We ran ωB97M-V//ωB97X-D3(BJ) on the reactant complex of the gas-phase oxidative addition RhCp(CO) + SiH2Cl2 → RhH(SiHCl2)Cp(CO) (singlet spin state) (remark: not checked against measurements) and found that its enthalpy at 298 K relative to the separated reactants is -83.7 kJ/mol.